Simulation summary

Formula  Symmetry  Functional  Result
Li2Mg3SnP4  I-42m  r2SCAN meta-GGA  bulk modulus 56 GPa
YMgBePN₄  I4̄, tetragonal  r2SCAN meta-GGA  formation energy -1.28 eV/atom
Sc₅ZrC₄(001) surface  C2/m, monoclinic  r2SCAN meta-GGA  surface energy 1.42 J/m2
La2Ta2O7Br2  P42/m  r2SCAN meta-GGA  magnetic moment 0.00 μB/atom